We ran r2SCAN with semicore states on an O atom (bonded to 2 Ga and 1 Zn at 1.83 to 1.94 Å) in amorphous InGaZnO4 (defect-free, quenched sample 4) (remark: such values missed their lab check; a learned potential made the glass) and found that its electric quadrupole coupling constant C_Q of the O-17 nucleus is 6.10 MHz.